Calculated properties

rev-vdW-DF2 gives F out-diffusion at the Al/Ir-terminated IrAl(110) surface (3 F adatoms per cell (5.9 nm⁻²), the most weakly bound one resurfacing from its preferred site at most 2.15 Å deep to its preferred surface site while the rest remain adsorbed) (remark: not checked against measurements; a whole plane shifted sideways, so it may depend on the slab's size; the saddle leads to a state with another adatom moved) an overall energy barrier without zero-point correction of 0.05 eV, a zero-point vibrational energy (ZPVE) correction to the barrier height of -0.02 eV and a kinetic prefactor (300 °C) of 6.3e+12 s⁻¹. RPBE on rescaled rev-vdW-DF2 geometries predicts that P diffusion toward the bulk at the Si/Ti-terminated (131) face of TiSi₂ in the C54 phase (axes a < b < c, 1.4 P atoms/nm², from the most stable surface site to the most stable site at most 2.15 Å below the surface) (remark: not checked against measurements; the saddle leads to a state with a displaced host atom) has an overall energy barrier without zero-point correction of 3.88 eV.